[DFT-r2SCAN] O at the hcp Ru Σ7 (21-30)[0001] symmetric tilt GB, 0.61 nm² per solute atom (remark: not checked against measurements; the host has moments that may be an artifact): free-surface segregation energy from an interstitial site in bulk Ru (negative if bound) (solute at its most stable site on either fracture surface) = -4.05 eV
[DFT-r2SCAN] H at the coincidence-site-lattice interface Ru(0001)/β-Si3N4(0001), Γ = 1/1.58 atoms/nm², 25:3 interface supercell, twisted by 30°, Si3N4 lattice strained 2.6% and 2.6% (remark: not checked against measurements; an idealized interface, with no sites tried inside the Si3N4; may not be fully relaxed; includes a transfer of charge that parted faces wouldn't have): free-surface segregation energy from an interstitial site in bulk Ru (negative if bound) (solute on the Si3N4 fracture surface) = -1.34 eV
[DFT-r2SCAN] C at the coincidence-site interface formed by Ru(0001) and WC-structure TaN(0001) with N termination, Γ = 1/1.01 atoms/nm², 16:13 interface supercell, twisted by 13.9°, TaN lattice strained 2.2% and 2.2% (remark: not checked against measurements; an idealized interface, with no sites tried inside the TaN; the fracture surfaces are metastable): free-surface segregation energy from an interstitial site in bulk Ru (negative if bound) (solute on the TaN fracture surface) = -0.38 eV
[DFT-r2SCAN] O at the Ru(0001)/TiN(111) coincidence interface with N-terminated TiN, Γ = 1/1.01 atoms/nm², 16:13 interface supercell, twisted by 13.9°, TiN lattice strained 0.3% and 0.3% (remark: not checked against measurements; an idealized interface, with no sites tried inside the TiN): free-surface segregation energy from an interstitial site in bulk Ru (negative if bound) (solute on the Ru fracture surface) = -4.28 eV